DFT results

calcium cadmium selenide (CaCdSe2) (space group No. 129)
functional: ensemble Monte Carlo (on r²SCAN's valleys corrected by HSE06)
drop in electron drift velocity from its peak to its value at twice the peak field: 3 %
peak electron drift velocity: 0.72 10⁷ cm/s
applied field needed to bring electrons to 90% of their highest drift velocity: 36 kV/cm
MC-simulated electron mobility μ_n along the applied field: 220 cm²/Vs
average electron energy at 100 kV/cm: 0.231 eV
mean electron velocity over the first 50 nm of travel (E = 100 kV/cm): 1.06 10⁷ cm/s

YSbSe3 (space group No. 11)
functional: ensemble Monte Carlo (on r²SCAN's valleys corrected by HSE06)
drop in electron drift velocity from its peak to its value at twice the peak field: 23 %
peak electron drift velocity: 0.93 10⁷ cm/s
applied field needed to bring electrons to 90% of their highest drift velocity: 96 kV/cm
MC-simulated electron mobility μ_n along the applied field: 100 cm²/Vs
electron peak-velocity field: 130 kV/cm
average electron energy at 100 kV/cm: 0.129 eV

LiCu2TaSe4 (space group P-42m)
functional: ensemble Monte Carlo (on r²SCAN's valleys corrected by HSE06)
drop in electron drift velocity from its peak to its value at twice the peak field: 17 %
peak electron drift velocity: 0.58 10⁷ cm/s
applied field needed to bring electrons to 90% of their highest drift velocity: 110 kV/cm
MC-simulated electron mobility μ_n along the applied field: 87 cm²/Vs
average electron energy at 100 kV/cm: 0.075 eV
mean electron velocity over the first 50 nm of travel (E = 100 kV/cm): 0.497 10⁷ cm/s

Zn5Se4S (space group No. 160)
functional: ensemble Monte Carlo (on r²SCAN's valleys corrected by HSE06)
drop in electron drift velocity from its peak to its value at twice the peak field: 33 %
peak electron drift velocity: 1.80 10⁷ cm/s
applied field needed to bring electrons to 90% of their highest drift velocity: 29 kV/cm
MC-simulated electron mobility μ_n along the applied field: 730 cm²/Vs
electron peak-velocity field: 38 kV/cm
average electron energy at 100 kV/cm: 1.090 eV

pyrite-type MgSe2 (space group Pa-3)
functional: ensemble Monte Carlo (on r²SCAN's valleys corrected by HSE06)
drop in electron drift velocity from its peak to its value at twice the peak field: 8 %
peak electron drift velocity: 0.48 10⁷ cm/s
applied field needed to bring electrons to 90% of their highest drift velocity: 380 kV/cm
MC-simulated electron mobility μ_n along the applied field: 25 cm²/Vs
average electron energy at 100 kV/cm: 0.0472 eV
mean electron velocity over the first 50 nm of travel (E = 100 kV/cm): 0.20 10⁷ cm/s

Ag2GaBSe4 (space group No. 82)
functional: ensemble Monte Carlo (on r²SCAN's valleys corrected by HSE06)
drop in electron drift velocity from its peak to its value at twice the peak field: 26 %
peak electron drift velocity: 1.71 10⁷ cm/s
applied field needed to bring electrons to 90% of their highest drift velocity: 17 kV/cm
MC-simulated electron mobility μ_n along the applied field: 1100 cm²/Vs
electron peak-velocity field: 22 kV/cm
average electron energy at 100 kV/cm: 0.724 eV

Zn2Ge2AsP3 (space group No. 5)
functional: ensemble Monte Carlo (on r²SCAN's valleys corrected by HSE06)
drop in electron drift velocity from its peak to its value at twice the peak field: 6 %
peak electron drift velocity: 0.718 10⁷ cm/s
applied field needed to bring electrons to 90% of their highest drift velocity: 39 kV/cm
MC-simulated electron mobility μ_n along the applied field: 600 cm²/Vs
average electron energy at 100 kV/cm: 0.174 eV
mean electron velocity over the first 50 nm of travel (E = 100 kV/cm): 0.84 10⁷ cm/s

gallium aluminum nitride (GaAl2N3) (space group No. 8)
functional: ensemble Monte Carlo (on r²SCAN's valleys corrected by HSE06)
drop in electron drift velocity from its peak to its value at twice the peak field: 31 %
peak electron drift velocity: 2.74 10⁷ cm/s
applied field needed to bring electrons to 90% of their highest drift velocity: 230 kV/cm
MC-simulated electron mobility μ_n along the applied field: 1400 cm²/Vs
electron peak-velocity field: 340 kV/cm
average electron energy at 300 kV/cm: 0.295 eV

InSiS3 (space group No. 162)
functional: ensemble Monte Carlo (on r²SCAN's valleys corrected by HSE06)
drop in electron drift velocity from its peak to its value at twice the peak field: 33 %
peak electron drift velocity: 1.251 10⁷ cm/s
applied field needed to bring electrons to 90% of their highest drift velocity: 54 kV/cm
MC-simulated electron mobility μ_n along the applied field: 270 cm²/Vs
electron peak-velocity field: 72 kV/cm
average electron energy at 100 kV/cm: 0.302 eV

PtGeS (space group No. 29)
functional: ensemble Monte Carlo (on r²SCAN's valleys corrected by HSE06)
remark: with couplings borrowed from higher states
drop in electron drift velocity from its peak to its value at twice the peak field: 15 %
peak electron drift velocity: 1.02 10⁷ cm/s
applied field needed to bring electrons to 90% of their highest drift velocity: 12 kV/cm
MC-simulated electron mobility μ_n along the applied field: 1100 cm²/Vs
average electron energy at 100 kV/cm: 0.324 eV
mean electron velocity over the first 50 nm of travel (E = 100 kV/cm): 1.40 10⁷ cm/s

bismuth copper selenium oxide (space group No. 129)
functional: ensemble Monte Carlo (on r²SCAN's valleys corrected by HSE06)
drop in electron drift velocity from its peak to its value at twice the peak field: 23 %
peak electron drift velocity: 1.36 10⁷ cm/s
applied field needed to bring electrons to 90% of their highest drift velocity: 54 kV/cm
MC-simulated electron mobility μ_n along the applied field: 320 cm²/Vs
electron peak-velocity field: 78 kV/cm
average electron energy at 100 kV/cm: 0.311 eV

magnesium zinc selenide (MgZnSe2) (space group No. 115)
functional: ensemble Monte Carlo (on r²SCAN's valleys corrected by HSE06)
drop in electron drift velocity from its peak to its value at twice the peak field: 29 %
peak electron drift velocity: 1.81 10⁷ cm/s
applied field needed to bring electrons to 90% of their highest drift velocity: 43 kV/cm
MC-simulated electron mobility μ_n along the applied field: 510 cm²/Vs
electron peak-velocity field: 56 kV/cm
average electron energy at 100 kV/cm: 0.795 eV

Cu2CdSiTeSe3 (space group No. 8)
functional: ensemble Monte Carlo (on r²SCAN's valleys corrected by HSE06)
drop in electron drift velocity from its peak to its value at twice the peak field: 15 %
peak electron drift velocity: 1.40 10⁷ cm/s
applied field needed to bring electrons to 90% of their highest drift velocity: 11 kV/cm
MC-simulated electron mobility μ_n along the applied field: 1500 cm²/Vs
average electron energy at 100 kV/cm: 0.756 eV
mean electron velocity over the first 50 nm of travel (E = 100 kV/cm): 3.35 10⁷ cm/s

InSiO3 (space group No. 162)
functional: ensemble Monte Carlo (on r²SCAN's valleys corrected by HSE06)
drop in electron drift velocity from its peak to its value at twice the peak field: 32 %
peak electron drift velocity: 2.06 10⁷ cm/s
applied field needed to bring electrons to 90% of their highest drift velocity: 230 kV/cm
MC-simulated electron mobility μ_n along the applied field: 220 cm²/Vs
electron peak-velocity field: 360 kV/cm
average electron energy at 100 kV/cm: 0.061 eV